DFT results

Ba-Ag-Zn compound BaAg5Zn2 in Immm, orthorhombic, (010) surface, film thickness 11.4 Å | DFT-r2SCAN | specific surface energy 0.8 J/m2
Rh-Au-Cu-Zn compound RhAuCuZn in F-43m, cubic, (110) surface, film thickness 4.3 Å | r2SCAN+D3(BJ)+SOC | specific surface energy 1.9 J/m2
MoPt2 in Immm, (100) surface, 9.6 Å film | vdW-DF3-opt1 (remark: doubtful: it includes the strain energy of another functional's geometry) | specific surface energy 2.7 J/m2
MgLa2Zn in P4/mmm, (110) surface, 5.3 Å film | MACE-MPA-0 (machine-learned potential) | specific surface energy 0.7 J/m2